Compound	Space group	Theory	Remark	Result
Ti5Nb2Pt	I4/mmm	DFT (r2SCAN)	-	mean Bader basin volume (Ti) 12.5 Å³; mean Bader basin volume (Nb) 21.7 Å³; mean Bader basin volume (Pt) 27.2 Å³
Hf2CoZn	P4/mmm	DFT (r2SCAN)	-	unscreened plasma energy of free electrons 3.12 eV; lowest plasmon 16.08 eV; sunlight absorbed by an opaque piece 48 %; daylight through a 10 nm film 24 %; mean interband ε2 from 800 to 2500 nm 20
trigonal strontium perrhenate	P-3m1	r²SCAN+rVV10 shifted to the HSE06 gap	-	refractive index at 589 nm (across c) 1.93; refractive index at 589 nm (along c) 1.94
orthorhombic Ta3IrN	Cmcm	DFT (r2SCAN)	-	colour CIELAB (L*) 78; colour CIELAB (a*) 1; colour CIELAB (b*) 3; colour CIELAB (C*) 3
tetragonal Hf2CuAu	P4mm	DFT (r2SCAN)	metallic, and in good metals electrons carry most of the heat	bulk over shear modulus 2.38; longitudinal sound speed 3.97 km/s; transverse sound speed 2.06 km/s; mean sound speed 2.31 km/s; Debye temperature 262 K; minimum lattice thermal conductivity 0.66 W/(m K)
rhombohedral Gd7O12	R-3	hybrid DFT (HSE06)	-	calculated gap of one spin 6.45 eV
CsGeSbBr6	P312	r²SCAN+rVV10	-	volume 40 Å³/atom
tetragonal Pt5InSb	P4/mmm	DFT (r2SCAN)	-	electrons per atom (filled shells, Sb 5s) 1.5; band centre from the Fermi level (filled shells, Sb 5s) -10.86 eV; electrons per atom (filled shells, Sb 5p) 3.3; band centre from the Fermi level (filled shells, Sb 5p) -4.86 eV
monoclinic GdIn3S6	P2_1/m	DFT (r2SCAN)	-	electron density of states mass 0.20 m_e; effective density of conduction states at 300 K 2.3e+18 per cm³; distance to the next conduction band of its spin 0.32 eV; distance to the conduction bottom of the other spin 0.02 eV; hole mass 1.4 m_e; hole density of states mass 2.0 m_e
monoclinic YAlGeO5	C2/c	r²SCAN shifted to the HSE06 gap	-	refractive index at 589 nm (at 9° from a) 1.81; refractive index at 589 nm (nearly perpendicular to the ab plane) 1.85; refractive index at 589 nm (along b) 1.90
orthorhombic Hf5Ru6Al	Immm	DFT (r2SCAN)	-	states at the Fermi level 0.19 per eV per atom
monoclinic KSnSbTe3	P2_1/m	r²SCAN+rVV10	-	electrons per atom (filled shells, K 3p) 6.0; band centre from the valence band top (filled shells, K 3p) -14.78 eV; electrons per atom (filled shells, Sn 5s) 1.7; band centre from the valence band top (filled shells, Sn 5s) -6.68 eV; electrons per atom (filled shells, Sn 5p) 2.3; electrons per atom (filled shells, Sb 5s) 2.0